{"formula": "an N dangling bond (backed by two Si and one Ga) with added H near the interface of Si3N4 on the polar faces of Al0.25Ga0.75N", "case": "1.4 Å into the amorphous Si3N4 from interface 1, the metal face, (0001), of Al0.25Ga0.75N against Si3N4", "xc": "hybrid DFT (HSE06)", "remark": "one site in one model; the defect moves or rebonds away from this site; this method missed its lab check", "one third of the trace of the 14N hyperfine tensor A, atom with the most spin, charge state +1 [MHz]": 21.2}
{"formula": "interstitial O near the interface of Al2O3 on GaN(0001)", "case": "2.2 Å into the GaN from interface 1, the Ga face, (0001), of GaN against Al2O3, bonded to 4 Ga at charge +2, bonded to 3 Ga at charge -2", "xc": "hybrid DFT (HSE06)", "remark": "one site in one model; this method missed its lab check", "one third of the trace of the 14N hyperfine tensor A, atom with the most spin, charge state -1 [MHz]": 27.7}
{"formula": "N_i point defect near the interface of a-Al₂O₃ on a-InGaZnO₄", "case": "1.1 Å into the amorphous InGaZnO4 from interface 1, bonded to 1 Ga + 2 O at charge +3, bonded to 1 Al + 1 Ga + 1 O + 1 Zn at charge -1", "xc": "hybrid DFT (HSE06)", "remark": "one site in one model; this method missed its lab check", "one third of the trace of the 14N hyperfine tensor A, atom with the most spin, charge state 0 [MHz]": 41.3}